DFT results

rVV10 run on Sn₃Se₄Te₂ (P3̄m1, trigonal), +1.6% uniaxial strain along [11-20] (remark: doubtful: it relaxed to a cell whose proportions differ from the given one's by over 8%) finished: softest optical mode frequency at q = 0 (negative if unstable) = 19.23 cm^-1
DFT-PBEsol run on Sn₇C (Pm, monoclinic) finished: softest optical mode frequency at q = 0 (negative if unstable) = 17.96 cm^-1
DFT-PBEsol run on Y₂AgCu₃ (P4mm, tetragonal) finished: softest optical mode frequency at q = 0 (negative if unstable) = 58.41 cm^-1, basal-plane ρe-ph at 300 K = 15.24 μΩ-cm, phonon-induced electrical resistivity in the c direction at 300 K = 25.91 μΩ-cm, λe-ph = 0.278, electronic mean free path at T = 300 K = 9.218 nm
DFT-PBEsol run on In5AlAs2Sb4 (P3m1) finished: softest optical mode frequency at q = 0 (negative if unstable) = 23.31 cm^-1
DFT-PBEsol run on NaRbKAs (F4̄3m, cubic) finished: softest optical mode frequency at q = 0 (negative if unstable) = -27.84 cm^-1
vdW-DF3-opt1 run on β-CuI (P3̄m1, trigonal) finished: softest optical mode frequency at q = 0 (negative if unstable) = 35.97 cm^-1
MACE-MPA-0 (machine-learned potential) run on Na₂Pd₃O₄ (Immm, orthorhombic), +2% uniaxial strain along [001], other dimensions held finished: softest optical mode frequency at q = 0 (negative if unstable) = 74.95 cm^-1
vdW-DF2 run on MgZn3Se2Te2 (P3m1) finished: softest optical mode frequency at q = 0 (negative if unstable) = 32.76 cm^-1
DFT-r2SCAN run on Cd₂HgS₂Se (Imm2, orthorhombic) finished: softest optical mode frequency at q = 0 (negative if unstable) = 28.08 cm^-1
DFT-PBEsol run on HfZrCo₂Zn (Imm2, orthorhombic) finished: softest optical mode frequency at q = 0 (negative if unstable) = 136.0 cm^-1
DFT-PBEsol run on GaAl₂P₂As (I4̄m2, tetragonal) finished: softest optical mode frequency at q = 0 (negative if unstable) = 90.75 cm^-1, average electronic part of the relative permittivity = 9.563, mean phonon thermal conductivity κph at a temperature of 300 K = 37.39 W/m·K, lattice thermal conductivity κ⊥ (normal to c) at 300 K = 41.63 W/m·K, lattice thermal conductivity (κxx + κyy + κzz)/3 at 300 K with one isotope per element = 38.13 W/m·K, directionally averaged long-wavelength refractive index = 3.092
DFT-r2SCAN run on SnGe₇C₂ (I4̄m2, tetragonal), +1% biaxial strain in the (100) plane finished: softest optical mode frequency at q = 0 (negative if unstable) = 43.42 cm^-1
DFT-r2SCAN run on Tl₂SnZn₂Te₄ (C2/m, monoclinic) finished: softest optical mode frequency at q = 0 (negative if unstable) = 25.74 cm^-1
DFT-PBEsol run on Be3HgTe4 (P-43m), +3% biaxial strain in the (110) plane finished: softest optical mode frequency at q = 0 (negative if unstable) = 51.25 cm^-1
PET-OMAD-S (machine-learned potential) run on LaCuO3 (R-3c) finished: softest optical mode frequency at q = 0 (negative if unstable) = 90.78 cm^-1
WC run on LuAgO (P4/nmm, tetragonal) finished: softest optical mode frequency at q = 0 (negative if unstable) = 46.82 cm^-1
DFT-r2SCAN run on MgHfPtZn (F4̄3m, cubic), -1.5% biaxial strain in the (001) plane finished: softest optical mode frequency at q = 0 (negative if unstable) = 97.09 cm^-1
DFT-HSE06 run on CaRh₃Ga₂ (P6/mmm, hexagonal) finished: softest optical mode frequency at q = 0 (negative if unstable) = 45.52 cm^-1
DFT-PBEsol run on Ti₃CoIr₂Al₆ (Cmmm, orthorhombic), at 5 GPa finished: softest optical mode frequency at q = 0 (negative if unstable) = 107.5 cm^-1
Tersoff (force field) run on wurtzite SiGe (P6₃mc, hexagonal), +2.4% shear strain between [11-20] and [0001] finished: softest optical mode frequency at q = 0 (negative if unstable) = 125.2 cm^-1
DFT-PBEsol run on CaAg (Cmcm, orthorhombic) finished: softest optical mode frequency at q = 0 (negative if unstable) = 78.47 cm^-1
HSE06+D3(BJ) run on HfTi₂S₆ (P3̄1m, trigonal), on the lattice of HfNb2S6 finished: softest optical mode frequency at q = 0 (negative if unstable) = 76.91 cm^-1
DFT-PBEsol run on TiPt6Pd (P4/mmm), +1% biaxial strain in the (001) plane finished: softest optical mode frequency at q = 0 (negative if unstable) = 89.03 cm^-1
PET-MAD-S 1.6 (machine-learned potential) run on BaSnN2 (P4/nmm) finished: softest optical mode frequency at q = 0 (negative if unstable) = 85.70 cm^-1
vdW-DF-cx run on BN (P6̄m2, hexagonal), +1% uniaxial strain along [0001] finished: softest optical mode frequency at q = 0 (negative if unstable) = 66.04 cm^-1
DFT-r2SCAN run on Cs₂AgAuTe₂ (P6̄m2, hexagonal), +1% uniaxial strain along [0001] finished: softest optical mode frequency at q = 0 (negative if unstable) = 29.95 cm^-1
DFT-PBEsol run on NaTlFe₂Se₄ (C2, monoclinic), on the lattice of NaTlFe2S4 finished: softest optical mode frequency at q = 0 (negative if unstable) = 35.46 cm^-1
DFT-PBEsol run on Nb₃Mo₃AgAl (R3, rhombohedral) finished: softest optical mode frequency at q = 0 (negative if unstable) = 106.4 cm^-1
DFT-PBEsol run on KNa₂H₃ (Immm, orthorhombic) finished: softest optical mode frequency at q = 0 (negative if unstable) = 40.65 cm^-1, average electronic part of the relative permittivity = 3.046, directionally averaged long-wavelength refractive index = 1.745
DFT-r2SCAN run on Sn5Ge4Si3 (Cm) finished: softest optical mode frequency at q = 0 (negative if unstable) = 30.39 cm^-1
DFT-PBEsol run on GaAl₂PAs₂ (I4̄m2, tetragonal), +2% uniaxial strain along [001] finished: softest optical mode frequency at q = 0 (negative if unstable) = 78.90 cm^-1, mean phonon thermal conductivity κph at a temperature of 300 K = 28.10 W/m·K, lattice thermal conductivity κ⊥ (normal to c) at 300 K = 30.87 W/m·K, lattice thermal conductivity (κxx + κyy + κzz)/3 at 300 K with one isotope per element = 28.49 W/m·K
DFT-PBEsol run on Pt₅Tl (Cmmm, orthorhombic) finished: softest optical mode frequency at q = 0 (negative if unstable) = 74.41 cm^-1